LAK gives Sn6Zn3Ca2 (space group #63) (relaxed using the r2SCAN functional, c the shortest axis and b the longest) a product ρλ of resistivity and mean free path (constant mean free path, along a) of 29.6 ×10⁻¹⁶ Ω m², a product ρλ of resistivity and mean free path (constant mean free path, along b) of 47.2 ×10⁻¹⁶ Ω m², a product ρλ of resistivity and mean free path (constant mean free path, along c) of 28.5 ×10⁻¹⁶ Ω m² and a product ρλ of resistivity and mean free path (constant mean free path, from the conductivity's mean over directions) of 33.3 ×10⁻¹⁶ Ω m². r2SCAN ΔSCF on r2SCAN+rVV10 geometries gives an N atom (in C12H33N4Zr; bonded to 2 C and Zr; one of 3 alike) of reacted Zr(NEtMe)4 (turned into C12H33N4Zr (with H from the slab, on O)) on α-quartz SiO2(0001) with a geminal silanol surface concentration of 9.7 × 10¹⁴ cm⁻² (adsorbed at a surface density of 0.70 × 10¹⁴ per cm²) (remark: its lab check passed, but had no case like this; other products may be lower) a core-level N 1s binding energy (from the vacuum level of the adsorbate-free surface, calibrated to one measured line) of 402.63 eV. PBE0-D3(BJ)//ωB97X-D3(BJ) predicts that dissociative electron attachment to gas-phase TeH(CF3) yielding Te(CF3)⁻ + H (remark: not checked against measurements) has a thermochemical threshold energy at 0 K of 0.13 eV. rev-vdW-DF2 predicts that the CH3C(CH3)O adsorbate on the Si/Ti-terminated Ti5Si3(0001) facet (remark: this method missed its lab check on binding energies; the program warned about an electronic state) has a harmonic free energy of adsorption at 10 Pa (200 °C) of -1.34 eV, a harmonic free energy of adsorption at 10 Pa (300 °C) of -1.06 eV and a harmonic free energy of adsorption at 10 Pa (400 °C) of -0.78 eV. optB88-vdW//r2SCAN+rVV10 gives the reaction Hf(NMe2)4 → C8H23HfN4* + H* (by C-H scission; Hf(NMe2)4 = tetrakis(dimethylamido)hafnium) at a full inhibitor layer of hexafluoroacetylacetone (enol) (bound by Hhfac → C5HO2F6* + ½ H2; 2.0 per nm²) on clean W(110) surface (cell footprint 1.48 nm²) (remark: not checked against measurements; the inhibitors move aside, over an unknown barrier) a transition-state energy (relative to the separated reactants) of -0.66 eV, an activation barrier (from the adsorbed state) of 0.53 eV and a shift of the transition-state energy by the inhibitor (inhibited less uninhibited surface, each at its best site) of 2.27 eV. r2SCAN + T-matrix and Boltzmann transport gives bismuth substituting for silicon in zinc-blende silicon carbide (q = +1, no scattering by free electrons or holes) (remark: this method missed its lab check on dopants that give free carriers; the defect's scattering is probably a little low; rough, as it's largely extrapolated to long waves) a lattice thermal conductivity at 300 K (1e21 defects/cm³) of 46.0 W/(m K). ωB97M-V/SMD//B3LYP-D4 predicts that the aqueous oxidation of the Ge-H bond of GeH(GeH3)2-H (a cluster model of germanium) by peracetic acid with HF (3 further explicit waters, etchant at 1 mol/L, its parts already together, one-step oxidation) (remark: this method missed its lab check) has an electronic energy of the reactant complex relative to the separated reactants of -34.3 kJ/mol and an electronic energy of the product complex relative to the separated reactants of -398.0 kJ/mol. harmonic transition-state theory on RPBE//rev-vdW-DF2 predicts that the reaction MoN(CO)* → MoN* + CO* on Mo/N-terminated β-Mo2N(001) (remark: the saddle is mainly another motion than the bond's breaking) has a log10 of the forward rate constant in s⁻¹ (200 °C) of 9.9, a log10 of the forward rate constant in s⁻¹ (300 °C) of 10.5, a log10 of the forward rate constant in s⁻¹ (400 °C) of 11.0 and a log10 of the backward rate constant in s⁻¹ (300 °C, per site at unit coverages) of 13.1.